Q: What does HISS give for a substitutional chlorine impurity (Cl_O) in amorphous InGaZnO₄ (where the removed O had bonds to Zn (1.97 Å), Ga (2.01 Å) and In (2.11 and 2.54 Å)) (remark: a learned potential made the glass; not checked against measurements; one site in one model)?
A: The Fermi level, counted upwards from the conduction band minimum, at which the ion takes two electrons and parts into a neutral O vacancy and a distant ion (charge +1) is -0.06 eV.

Task: estimate the HISS result for one F atom replacing one O atom in amorphous In-Ga-Zn oxide (In:Ga:Zn atomic ratio 1:1:2) (4-fold O site, pre-defect distances 1.97/2.07 Å to Zn and 2.13/2.29 Å to In) (remark: a learned potential made the glass; not checked against measurements; one site in one model).
Answer: Fermi level, counted upwards from the conduction band minimum, at which the ion takes two electrons and parts into a neutral O vacancy and a distant ion (charge +1) 0.32 eV